Compound & Symmetry & Case & Theory & Result \\
\hline
cubic RhPdCuGa & F$\bar{4}$3m & - & GGA-PBEsol & crystal density 10.81 g/cc; D(E$_F$) 0.20 per eV per atom \\
Ra3Au & P-3m1 & - & r2SCAN meta-GGA & crystal density 6.07 g/cc; E$_{hull}$ (compound itself excluded from the hull) 25 meV per atom; cohesive energy 2.33 eV atom⁻¹; D(E$_F$) 1.02 per eV per atom \\
tetragonal AgI$_3$O$_8$ & I$\bar{4}$ & - & r²SCAN+rVV10 & crystal density 5.47 g/cc; E$_{hull}$ (compound itself excluded from the hull) 4 meV per atom; cohesive energy 2.85 eV atom⁻¹ \\
trigonal ScI$_2$ & P$\bar{3}$m1 & - & r²SCAN+rVV10 & optical transmission window width above the lowest-energy plasmon 1.72 eV; energy width of the hyperbolic regime 1.22 eV; chroma 13; L* 37; a* (CIE 1976 L*a*b*) -1; CIELAB yellow-blue coordinate b* -13 \\
YbHfO3 & Pnma & - & r2SCAN meta-GGA & crystal density 10.45 g/cc; E$_{hull}$ (compound itself excluded from the hull) -32 meV per atom; cohesive energy 7.00 eV atom⁻¹ \\
rhombohedral LiSi$_6$S & R$\bar{3}$m & - & r²SCAN+rVV10 & crystal density 2.23 g/cc; E$_{hull}$ (compound itself excluded from the hull) 37 meV per atom; cohesive energy 4.54 eV atom⁻¹ \\
cubic MgPd$_2$Cu & Fm$\bar{3}$m & - & r2SCAN meta-GGA & bulk resistivity at room temperature 3 μΩ-cm \\
orthorhombic Ag$_3$SbSe$_4$ & Pmn2$_1$ & - & r²SCAN+rVV10 & calculated bandgap energy 0.3 eV \\
EuCN2 & Pnma & - & the free ion's multiplets & effective magnetic moment of the free f ion at 300 K 7.9 Bohr magnetons \\
rhombohedral NaCd$_3$SbO$_6$ & R$\bar{3}$c & - & r2SCAN meta-GGA & volume per atom 13 Å³ per atom \\
CuZn2AlS4 & I-42m & temperature: 300, bands: hse06, carriers: holes, doping: 19 & strained cells' levels (r²SCAN, without spin-orbit coupling) & deformation potential constant for holes 0.6 eV \\
tetragonal BaPbW$_2$O$_8$ & I$\bar{4}$ & - & DD-r²SCANH with spin-orbit coupling & DD-r2SCANH minimum direct gap minus fundamental gap 0.33 eV \\
Ba2Pd & R-3m & - & linear response in PBEsol & EPC constant λ 0.12 \\
orthorhombic LiInTeCl$_2$ & Pmn2$_1$ & - & r2SCAN meta-GGA & crystal density 3.62 g/cc; E$_{hull}$ (compound itself excluded from the hull) 41 meV per atom; cohesive energy 3.08 eV atom⁻¹ \\
orthorhombic SrIrH$_7$ & P2$_1$2$_1$2$_1$ & - & HSE06 hybrid DFT & calculated bandgap energy 4.2 eV \\
tetragonal MgFe$_2$Co$_2$Si$_3$ & P$\bar{4}$m2 & - & r2SCAN meta-GGA & heat of formation -0.2 eV atom⁻¹ \\